With BEEF-vdW, we obtain for a neutral Sn-on-Pt antisite defect (Sn(Pt)) (next to 6 Se) in SnPt₂S₂Se₄ (Cm) (36-site supercell, all Δμ = 0 relative to the elemental phases) (remark: doubtful: it includes the strain energy of another functional's geometry) a formation energy of 0.26 eV.
With PBEsol, we obtain for a neutral Ag monovacancy (V(Ag)) (site 3 of 3) in Ag₃CuIn₈ (P422) (24-site supercell, all Δμ = 0 relative to the elemental phases) a formation energy of 0.51 eV.
With PBEsol, we obtain for the neutral Mn self-interstitial (Mnᵢ) in Mn₃WO₆ (R3̄) (40-site supercell, all Δμ = 0 relative to the elemental phases) (remark: not the ground state; doubtful: the cell isn't fully relaxed) a formation energy of 2.74 eV.
With PET-OMAD-S (machine-learned potential), we obtain for the neutral In self-interstitial (Inᵢ) in ordered In₀.₇₅Al₀.₂₅P₀.₂₅As₀.₇₅ (Pm) (32-site supercell, all Δμ = 0 relative to the elemental phases) a formation energy of 2.45 eV.
With HSE06, we obtain for a neutral Ag monovacancy (V(Ag)) (next to 5 Ag, 2 Sc and 3 Y) in YScAg₄ (Cmmm) (36-site supercell, all Δμ = 0 relative to the elemental phases) (remark: doubtful: it includes the strain energy of another functional's geometry) a formation energy of 1.25 eV.
With PET-OMAD-S (machine-learned potential), we obtain for a neutral Ca monovacancy (V(Ca)) (site 2 of 3) in Ca₅In (P4/mmm) (24-site supercell, μ_Ca at the Ca-rich limit) a formation energy of 1.39 eV.
With LDA, we obtain for a neutral O interstitial defect (Oᵢ) in Pb₄Sn₃Te₇ (P1̄) (28-site supercell, all Δμ = 0 relative to the elemental phases) (remark: doubtful: it includes the strain energy of another functional's geometry) a formation energy of -0.96 eV.
Calculations on a neutral Ta monovacancy (V(Ta)) in Ta₂Pd₉Ga (P4/mmm) (24-site supercell, all Δμ = 0 relative to the elemental phases) with LAK (remark: doubtful: it includes the strain energy of another functional's geometry) yield a formation energy of 0.23 eV.
Calculations on a neutral Ag vacancy (site 1 of 4) in Ag5Al3 (P-4m2) (32-atom cell, Ag-rich) with r²SCAN yield a formation energy of 0.68 eV.
With r2SCAN-L, we obtain for a neutral La monovacancy (V(La)) (next to 10 La, 3 Sb and 2 Sn) in La₁₀Sn₃Sb₃ (P6̄2m) (32-site supercell, all Δμ = 0 relative to the elemental phases) (remark: doubtful: it includes the strain energy of another functional's geometry) a formation energy of 2.25 eV.
Calculations on a neutral S monovacancy (V(S)) (site 2 of 3) in ordered PbCdS₁.₅Te₀.₅ (P1) (32-site supercell, all Δμ = 0 relative to the elemental phases) with PBEsol yield a formation energy of 2.00 eV.
With r²SCAN, we obtain for a neutral Cu monovacancy (V(Cu)) in Nb₂Co₃Cu (R3̄m) (24-site supercell, all Δμ = 0 relative to the elemental phases) (remark: doubtful: the cells may be in different spin or electronic states, so their differences needn't come from the stated change) a formation energy of -0.50 eV.